Calculated properties

| crystal | space group | case | theory | result |
|---|---|---|---|---|
| trigonal TiSi₃C₄ | No. 156 | (0001) plane strained biaxially by +1.6% | PBE | E(ε) − E(0) 7.985 meV per atom; ⟨σ∥⟩ (tension positive) 7.131 GPa |
| monoclinic Ag₂BiPS₄ | No. 12 | - | PBEsol | volume per atom 19 Å^3/atom |
| rhombohedral lithium lead oxide Li₈PbO₆ | No. 148 | - | WC | theoretical electronic band gap 2.6 eV |
| Si6C5Ge | P31m | - | HSE06 | theoretical minimum vertical band gap 2.312 eV |